crystal; case; theory; remark; molecular adsorption energy (negative if bound) [eV]
amorphous SiO₂ with 4.1 OH/nm²; "RuO4 adsorbed on a full inhibitor layer of 2,2,6,6-tetramethyl-3,5-heptanedione (enol) (bound by Hthd + OH* → C11H19O2* + H2O; 1.4 per nm²), less one molecule per cell,, simulation cell cross-section 1.45 nm²"; rev-vdW-DF2//r2SCAN+rVV10; "not checked against measurements; one patch of a glass that a learned potential made; the slab has a lower form"; -0.39